Q: What does r2SCAN give for a (0 1 0) slab of CoIr2Mo (Cmcm, No. 63) (remark: on (010), next to Ir and Mo)?
A: The dissociative adsorption barrier of gas-phase H2O (r2SCAN) is 0.24 eV, the ΔE‡_diss(H2O*, r²SCAN) is 0.71 eV and the r2SCAN transition-state energy for H2O dissociation is 0.24 eV.

Task: estimate the r2SCAN result for a (0001) slab of Na2PPt3 (R-3m, No. 166) (remark: on (0001), O next to Na, H to Na and Pt).
Answer: dissociative adsorption barrier of gas-phase H2O (r2SCAN) 0.36 eV, ΔE‡_diss(H2O*, r²SCAN) 1.06 eV and r2SCAN transition-state energy for H2O dissociation 0.36 eV